Simulation summary

- m-HfO2, (Zr(Hf)–H(i)) defect complex, net spin 0 μB at charge +1 and 1 μB at charge 0: DD-r2SCAN (remark: one charge is never the lowest (negative U)) mass-weighted displacement ΔQ between the charge states (+1/0) 1.93 amu^½ Å, largest displacement of an atom between the charge states (+1/0) 0.18 Å
- β-Si3N4 (P63/m), Ge on Si's site next to a vacancy of N, on the N site with 3 Si neighbours at a mean 1.74 Å, net spin 1 μB at charge -2 and 0 μB at charge -3, in a metastable form at charge -3: DD-r2SCAN mass-weighted displacement ΔQ between the charge states (-2/-3) 2.41 amu^½ Å, largest displacement of an atom between the charge states (-2/-3) 0.23 Å